## CuNbO3 [C2/m, monoclinic], Mg substituting for Cu, Wyckoff position 4i (0.22, 0, 0.21), at the chemical potential limit that most favours the defect
r2SCAN with HSE06 band edges results
remark: further charges may be stable
formation energy ΔEf with the Fermi level at the center of the bandgap: 1.24 eV

## YScO3 [Ibca, orthorhombic], Mg substituting for Sc, 8b site (0.25, 0.25, 0.25), under growth conditions most favorable to the defect
r2SCAN with HSE06 band edges results
formation energy ΔEf with the Fermi level at the center of the bandgap: 0.10 eV

## Ba2NH [R-3m, rhombohedral], Fe substituting for Ba, at the allowed chemical potentials that minimize its formation energy
r2SCAN with HSE06 band edges results
formation energy ΔEf with the Fermi level at the center of the bandgap: 0.81 eV

## Aurivillius-phase Bi2W2O9 [Pbcn, orthorhombic], Bi self-interstitial, at the allowed chemical potentials that minimize its formation energy
r2SCAN with HSE06 band edges results
formation energy ΔEf with the Fermi level at the center of the bandgap: -0.96 eV

## epsilon-Ag2V4O11, W substituting for vanadium, 4i site at (0.15, 0, 0.15), in equilibrium with the host's decomposition products
r2SCAN with HSE06 band edges results
remark: further charges may be stable
formation energy ΔEf with the Fermi level at the center of the bandgap: -0.60 eV

## Ca3AlN3 [P21/c, monoclinic], Ca on the Al site, at the allowed chemical potentials that minimize its formation energy
r2SCAN with HSE06 band edges results
formation energy ΔEf with the Fermi level at the center of the bandgap: 1.72 eV

## Ti3O3N2 [Cmcm], Al on Ti's site, site 4c at 0 0.2 0.25, in equilibrium with the phases into which the crystal would decompose
r2SCAN with HSE06 band edges results
remark: further charges may be stable
formation energy ΔEf with the Fermi level at the center of the bandgap: 1.47 eV

## Ba3(VO)2(PO4)4 [P-1, triclinic], Mn substituting for vanadium, assuming phase equilibrium with the bulk decomposition products
r2SCAN with HSE06 band edges results
remark: further charges may be stable
formation energy ΔEf with the Fermi level at the center of the bandgap: 1.64 eV

## Y3ScO6 [Cmc21], Mg on Sc's site, in the growth that favours it most
r2SCAN with HSE06 band edges results
formation energy ΔEf with the Fermi level at the center of the bandgap: -0.39 eV

## SrSnF6 [Fm-3m, cubic], interstitial H, at the allowed chemical potentials that minimize its formation energy
r2SCAN with HSE06 band edges results
formation energy ΔEf with the Fermi level at the center of the bandgap: 0.68 eV

## LiHo3Ge2O8F2 [C2/c, monoclinic], Sb substituting for Ge, at the allowed chemical potentials that minimize its formation energy
r2SCAN with HSE06 band edges results
formation energy ΔEf with the Fermi level at the center of the bandgap: 0.82 eV

## Sr4Bi2O9 [P21/c, monoclinic], Cl substituting for O, 4e site (0.46, 0.03, 0.69), in equilibrium with the decomposition products of the host
r2SCAN with HSE06 band edges results
remark: further charges may be stable
formation energy ΔEf with the Fermi level at the center of the bandgap: 1.20 eV

## BaV8O21 [P-1], Cl on O's site, site 2i at 0.03 0.82 0.45, in the growth that favours it most
r2SCAN with HSE06 band edges results
remark: further charges may be stable
formation energy ΔEf with the Fermi level at the center of the bandgap: 0.40 eV

## PbTiO3 [C2/c, monoclinic], Cl substituting for O, 8f (0.14, 0.22, 0.85), growth conditions giving the lowest defect formation energy
r2SCAN with HSE06 band edges results
formation energy ΔEf with the Fermi level at the center of the bandgap: 0.43 eV

## Na4GeO4 [P-1, triclinic], Ni substituting for Ge, at the allowed chemical potentials that minimize its formation energy
r2SCAN with HSE06 band edges results
formation energy ΔEf with the Fermi level at the center of the bandgap: 0.35 eV

## La2Zr2O7 [C2/m], Dy on La's site, in the growth that favours it most
r2SCAN with HSE06 band edges results
formation energy ΔEf with the Fermi level at the center of the bandgap: 0.33 eV